DFT results

Formula; Symmetry; System; Theory; Remark; Result; lab value
Li2YScSe4; P2/m; neutral yttrium antisite on the lithium site (site 2 of 2), 32-atom cell, from the pure elements; r2SCAN+D3(BJ); -; defect formation enthalpy ΔH_f -0.65 eV; -
Ge2SnTe4(1 1 0) surface; C2/m; 15.5 Å film; GGA-PBEsol; -; surface energy σ 0.28 J m-2; -
TiRuRhZn; -; (110)-oriented film, about 8 Å thick, with Ir for the outermost Rh; optB86b-vdW; -; density of states N(E) averaged over approximately E_F ± 0.2 eV 0.639 states/eV per atom; -
Ga6PAs3Sb2; C222; neutral antimony-site vacancy, 24-atom cell, from the pure elements; LDA; doubtful: it includes the strain energy of another functional's geometry; defect formation enthalpy ΔH_f 3.00 eV; -
CdZn2STe2(1 0 0) surface; I-4m2; 4.2 Å film; HSE06; -; calculated E_g^dir 2.437 eV; -
BiFeO3; R-3c; -; SCAN; -; maximum local spin moment 4.165 μB; BiFeO3 (perovskite, R3c): ordered moment = 3.7 μB (for Fe, neutron diffraction)
Hf2Co2Au; P4/mbm; (101) surface, 10.2 Å film; GGA-PBEsol; -; workfunction 3.85 eV; -
Hf2Ti2SSe7; P3m1; neutral sulfur antisite on the selenium site (site 5 of 7), 36-atom cell; BEEF-vdW; -; density of states N(E) averaged over approximately E_F ± 0.4 eV 0.258 states/eV per atom; -
La2Ni2GeSi; P-6m2; neutral silicon-site vacancy, 24-atom cell; r²SCAN; -; density of states N(E) averaged over approximately E_F ± 0.4 eV 0.869 states/eV per atom; -
Y3AgZn2; P4/mmm; -; MS-B86bl; -; density of states N(E) averaged over approximately E_F ± 0.2 eV 0.826 states/eV per atom; -
TaW3S5Se3; P3m1; Mo substituting for W (site 1 of 3), 1 in 9; HSE06+D3(BJ); -; density of states N(E) averaged over approximately E_F ± 0.4 eV 0.153 states/eV per atom; -
Ir4Rh; R-3m; neutral interstitial oxygen, 35-atom cell; r²SCAN; -; largest atomic shift in the host crystal 0.259 Å; -